Q: What does VASP (PBEsol) give for +0.6%-strained Si with [B] = 7.5 × 10¹⁴ cm⁻³?
A: The binding energy is 32.9 meV, the rms radius is 3.15 nm and the freeze-out temperature is 63.7 K.

Task: estimate the VASP (PBEsol) result for gallium-doped silicon (1×10¹⁷ cm⁻³) strained by +0.45%.
Answer: binding energy 41.0 meV, rms radius 2.61 nm and freeze-out temperature 161 K

Q: What does VASP (r2SCAN) give for GaP subjected to +0.39% strain with Mg impurities at a density of 1×10¹³ cm⁻³?
A: The binding energy is 46.7 meV and the rms radius is 2.43 nm.

Q: What does VASP (PBEsol) give for +0.6% strained GaAs with Hg doping of 2 × 10¹⁶ cm⁻³?
A: The binding energy is 23.9 meV and the rms radius is 3.92 nm.

Q: What does VASP (PBEsol) give for GaP with 3×10¹⁶ cm⁻³ Cd at +0.6% strain?
A: The binding energy is 57.5 meV, the rms radius is 2.03 nm and the freeze-out temperature is 158 K.

Q: What does VASP (PBEsol) give for InP with 1.5×10¹³ cm⁻³ Hg at +0.6% strain?
A: The binding energy is 48.6 meV and the freeze-out temperature is 58.2 K.

Task: estimate the VASP (PBEsol) result for +0.6% strained InP with Cd doping of 5.5 × 10¹⁶ cm⁻³.
Answer: binding energy 36.1 meV, rms radius 2.81 nm and freeze-out temperature 132 K

Task: estimate the VASP (r2SCAN) result for GaAs subjected to −0.31% strain with Ge impurities at a density of 1×10¹³ cm⁻³.
Answer: binding energy 28.3 meV, rms radius 3.53 nm and freeze-out temperature 36.0 K

Task: estimate the VASP (r2SCAN) result for Zn-doped GaAs (1.1×10¹⁵ cm⁻³) under +0.27% strain.
Answer: binding energy 24.5 meV, rms radius 4.01 nm and freeze-out temperature 54.3 K

Q: What does VASP (r2SCAN) give for Si with 1×10¹³ cm⁻³ Sb at −0.1% strain?
A: The binding energy is 35.9 meV, the rms radius is 3.12 nm and the freeze-out temperature is 37.9 K.

Q: What does effective-mass theory with HSE06 parameters and dopant level give for Si-doped GaAs (1.8×10¹⁴ cm⁻³) under +0.3% strain?
A: The binding energy is 26.4 meV and the rms radius is 3.72 nm.

Q: What does effective-mass theory with HSE06 parameters and dopant level give for GaP subjected to +0.6% strain with Be impurities at a density of 1×10¹³ cm⁻³?
A: The binding energy is 44.5 meV and the rms radius is 2.50 nm.